In3GaS4, 2D form; PBE (remark: doubtful: it includes the strain energy of another functional's geometry); mixing energy relative to isostructural GaS and InS sheets: 16.33 meV per atom
InGaS2, 2D form; LDA (VWN) (remark: doubtful: it includes the strain energy of another functional's geometry); mixing energy relative to isostructural GaS and InS sheets: 12.61 meV per atom